Al(CH₂CHCH₂)Cl₂/NiAl(110) with mixed Al/Ni termination; rev-vdW-DF2 (remark: this method missed its lab check); chemisorption or physisorption energy (negative if bound): -1.91 eV; ΔE_f [Al(s), CH₄(g), HCl(g), H₂(g) reference]: -0.66 eV
non-crystalline InGaZnO₄, O atom (bonded to 1 In, 1 Ga and 2 Zn; 3.30 Å from the defect) at interstitial H (charge +1; as a hydroxyl; nearest metals In at 2.6 Å, In at 2.7 Å, Ga at 3.0 Å, Ga at 3.0 Å and Zn at 3.4 Å); LAK on r²SCAN geometries (remark: such values missed their lab check; a learned potential made the glass); electric quadrupole coupling constant C_Q of the O-17 nucleus: 3.39 MHz
CH3OH adsorbed on Rh(111) precovered with 6.0 Cl per nm², 1.01 nm² cell; RPBE//rev-vdW-DF2 (remark: the same calculation in rev-vdW-DF2 missed its lab check on clean surfaces); chemisorption or physisorption energy (negative if bound): 0.00 eV; ΔΔE_ads vs. clean surface (positive = weaker binding): 0.03 eV
cubic Cu [Fm3̄m, No. 225], pair of substitutional titanium atoms on the Cu sublattice, 108-site supercell, pair separation 3.56 Å, lattice-site separation 3.57 Å, 4 common host neighbors; RPBE on rescaled r²SCAN geometries (remark: the same calculation in r2SCAN missed its lab check on indium's pairs in Cu and Ag; the interaction reaches far, so further shells and periodic images may matter); binding energy of the complex (positive if association is favoured): 0.090 eV
a free-standing (101) film of 5 cation layers cut from tetragonal (P42/nmc) HfO2, indexed on a 3.6 × 3.6 × 5.2 Å cell, with 5 H2O taken up on each face per 45 Å² cell; one-shot HSE06 on r²SCAN+rVV10 orbitals and geometries (remark: the same calculation in r2SCAN+rVV10 missed its lab check; it may have no barrier to the lower form; only metastable); surface energy σ (mean of both faces, relative to the crystal and free H2O at 0 K): -0.44 J m-2; integral adsorption energy per H₂O, starting from the uncovered film (negative for exothermic uptake): -0.915 eV
Pca2₁ Hf₀.₅Zr₀.₅O₂ with 9.38% Ca on cation sites, compensated by vacancies on 4.69% of O sites, zero stress, single Zr₁₅Hf₁₄Ca₃O₆₁ SQS, homogeneous polarization switching via Pbcm, O ions crossing the cation planes; HSE06 on r²SCAN+rVV10 geometries (remark: not checked against measurements; a more distorted form of the stress-free polar phase is lower); ferroelectric switching barrier: 144.6 meV per formula unit
isolated Kr⁰–Mo⁰ atom pair, lowest electronic state found, relative to the separated-atom limit; scalar-relativistic r²SCAN (remark: not checked against measurements); interaction energy at a separation of 0.3 Å: 9430.2 eV; interaction energy at a separation of 0.35 Å: 6290.6 eV; interaction energy at a separation of 0.4 Å: 4411.4 eV; interaction energy at a separation of 0.45 Å: 3211.2 eV; interaction energy at a separation of 0.5 Å: 2297.0 eV; interaction energy at a separation of 0.6 Å: 1243.4 eV
pristine GaAs (110) facet, N atom (bonded to 2 C, and to Ga of the surface) of intact adsorbed pyridine, adsorbed at an areal density of 0.74/nm²; PBEsol ΔSCF on r²SCAN+rVV10 geometries (remark: its lab check passed, but had no case like this; less sure, as electrons probably drifted into a level that the hole pulls down); N 1s core-level binding energy (CLBE, from the surface's pre-adsorption vacuum level, aligned to one measured peak): 404.79 eV
BF₃ on clean Ta-terminated θ-TaN(0001), non-dissociative adsorption, θ = 1.12 nm⁻²; r²SCAN+rVV10 (remark: this method missed its lab check; the surface is metastable, as it has a lower form); E_slab+ads − E_slab − E_ads,free: -1.58 eV
Si–Si backbond cleavage by aqueous OH⁻ at SiF-Si in the H-terminated Si9 dimer cluster model of Si(100), 3 additional explicit H₂O, etchant at 1 mol L⁻¹, associative reaction path; ωB97M-V/C-PCM//B3LYP-D4 (remark: this method missed its lab check); free energy of the product complex with respect to the isolated reactants at 25 °C: -113.5 kJ mol⁻¹
cubic Ge [Fd3̄m, No. 227], N_Ge at the (111) extrinsic stacking fault, charge state 0, carrier included as in heavily doped material, relative to the bulk site; r²SCAN (VASP) (remark: not checked against measurements); site energy at 1.2 Å from the fault center (cubic stacking): -0.033 eV; relative energy of the site with local hexagonal stacking at a distance of 2.0 Å from the middle of the fault: -0.012 eV; relative energy of the site with local hexagonal stacking at a distance of 4.5 Å from the middle of the fault: -0.002 eV; site energy at 5.3 Å from the fault center (cubic stacking): -0.050 eV; site energy at 8.6 Å from the fault center (cubic stacking): -0.005 eV
Ti-doped β-Ga₂O₃ (C2/m, 8.33% of Ga sites substituted, 3.2×10²¹ cm⁻³), periodic neutral impurity centers, 6 O in the first coordination shell, pristine r2SCAN lattice vectors, non-SOC calculation; r2SCAN (remark: the same calculation in HSE06 missed its lab check; dopant states pin the Fermi level, so the carrier count is an estimate); m_opt,a of the pristine host under rigid-band electron doping to the same carrier concentration: 0.302 m0; rigid-band electron optical mass along [010] of the dopant-free host at the same carrier concentration: 0.302 m0; m*_opt ⊥ ab (rigid-band model of the undoped host at the same electron density): 0.291 m0
As on Ga's site near the interface of Al2O3 on As-terminated In0.5Ga0.5As(001), 2.2 Å into the In0.5Ga0.5As from interface 2, the lower As-terminated (001) face of In0.5Ga0.5As against Al2O3, at a site bonded to 4 As; HSE06 (remark: one site in one model); total spin moment in charge state +2: 0.00 Bohr magnetons; shortest interatomic distance from the As atom to a bonded neighbor, As, charge state +2: 2.406 angstrom; Q(As) from IAO analysis, charge state +2: 0.35 e
a-In–Ga–Zn–O with cation ratio In:Ga:Zn = 3:1:2, In atom (neighbours O at 2.14, 2.16, 2.18, 2.30, 2.39 and 2.54 Å; nearest metal In at 3.04 Å; 4.88 Å from the defect) at an O vacancy (charge +1; the missing O was bonded to 3 In and 1 Ga; nearest metals In at 2.0 Å, In at 2.2 Å, In at 2.3 Å, Ga at 2.9 Å and Zn at 3.2 Å); LAK on r²SCAN geometries (remark: not checked against measurements; a learned potential made the glass; the isotropic part lacks core polarization; this form is never the stable one in HSE06); isotropic part of the ¹¹⁵In hyperfine tensor: 42.5 MHz; smallest-magnitude principal value of the ¹¹⁵In hyperfine tensor: 42.1 MHz; ¹¹⁵In A-tensor principal value (middle by absolute value): 42.7 MHz; principal value of A(¹¹⁵In) with the largest magnitude: 42.7 MHz
Sb replacing one Ge atom in isolated 1L puckered GeSe; HSE06 (remark: such sites, shapes and spins missed their lab check); total spin moment, charge state +1: 0.0 Bohr magnetons; shortest Sb–Se bond length, charge state +1: 2.58 angstrom; Bader charge of the Sb atom in charge state +1: 1.00 e; total spin moment, charge state 0: 1 Bohr magnetons; shortest Sb–Se bond length, charge state 0: 2.62 angstrom; Bader charge of the Sb atom in charge state 0: 0.70 e
monoclinic Hf₀.₅Zr₀.₅O₂ (P21/c) missing 1.56% of its O atoms, with the resulting vacancies uncompensated, ε_xx = ε_yy = +2% referred to the polar phase's (001) plane, this phase's own lowest-energy orientation, one SQS realization, Hf₁₆Zr₁₆O₆₃; r2SCAN (remark: not checked against measurements); shortest lattice parameter of the pseudocubic cell: 5.148 angstrom; intermediate pseudocubic lattice parameter: 5.153 angstrom; longest pseudocubic lattice parameter: 5.369 angstrom
Si-O bond-breaking step in the wet etch of Si(CH₃)₃-OSiH₃ (cluster model of an organosilicate low-k dielectric) by aqueous HF₂⁻ with NH₄⁺, 3 more waters included explicitly, 1 mol dm⁻³ etchant with its components already associated, proceeds directly with no adduct; LC-ωPBE-D3(BJ)/SMD//B3LYP-D4 (remark: this method missed its lab check; the change with temperature is unreliable); log10(k_Eyring/s⁻¹) per bond at 80 °C with 1 mol/L pre-associated etchant: 0.0
cyclo[CH2CH2CH2CH2CH] adsorbed on Si-terminated ZrSi2(021) (axes c < a < b); rev-vdW-DF2 (remark: this method missed its lab check); formation energy w.r.t. CH₄(g) + H₂(g): 2.87 eV
CuAu-I GaAlAs₂, Sc-for-Al substitution (Sc_Al), alloy with ordered site occupancies; DD-RSH-CAM; d_min(Sc–As), q = 0: 2.60 angstrom; scandium displacement from the lattice site in the 0 charge state: 0.02 angstrom
a-In–Ga–Zn–O with cation ratio In:Ga:Zn = 3:2:1, In atom (bonded to 5 O; 3.96 Å from the defect) at an O vacancy (charge +2; the missing O was bonded to 2 In and 1 Ga; nearest metals In at 2.2 Å, Ga at 2.3 Å, In at 2.6 Å, In at 3.0 Å and Ga at 3.4 Å); HSE06 on r²SCAN geometries (remark: such values missed their lab check, which had only other elements; a learned potential made the glass); QCC C_Q for In-115: 242 MHz
P-4m2 Si₃Ge with 3.12% of the Ge atoms replaced by P (3.8×10²⁰ cm⁻³), ordered alloy, periodically repeated neutral dopants, lattice constants fixed at the undoped r2SCAN values, no SOC; TASK on r²SCAN geometries (remark: the same calculation in HSE06 missed its lab check); optical effective mass m*_opt from rigidly filling the undoped host's conduction band with as many electrons: 0.433 m0; unscreened intraband plasma energy ħω_p of the dopant-free host with the Fermi level rigidly shifted to the same electron density: 1.10 eV
alpha-Al₂O₃, Na-for-Al substitution (Na_Al), lowest formation energy configuration for each q; r2SCAN (remark: the supercell may bias an open shell's anisotropy; not checked against measurements); slope of the defect formation energy versus biaxial strain in the (001) plane (tensile positive) for charge state 0: -207 meV/%; lowest slope of formation energy vs. tensile strain among defect orientations, uniaxial stress along [100], charge 0: -87 meV/%; highest slope of formation energy vs. tensile strain among defect orientations, uniaxial stress along [100], charge 0: -54 meV/%
zinc-blende InP [F-43m], interstitial Mg, charge +2, no free-carrier scattering, 1e20 defects/cm³; HSE06 (partly with r²SCAN force constants) + T-matrix and Boltzmann transport (remark: the same calculation in r2SCAN missed its lab check on dopants that give free carriers; the defect's scattering is probably a little low); lattice thermal conductivity κ_L at 200 K: 47.6 W/m·K; lattice thermal conductivity κ_L at 400 K: 26.2 W/m·K; lattice thermal conductivity κ_L at 600 K: 18.1 W/m·K
gas-phase dissociative ionization e⁻ + Te(vinyl)Cl → TeCl⁺ + C2H3 + 2 e⁻; B2GP-PLYP-D3(BJ)//ωB97X-D3(BJ) (remark: not checked against measurements); thermochemical threshold at 0 K: 11.43 eV